First-principles data

the (110) NbYBa₂O₆ surface (Fm3̄m) (5.9 Å film) was studied in SevenNet-0+D3(BJ) (machine-learned potential), where its specific surface energy equals 1.36 J/m².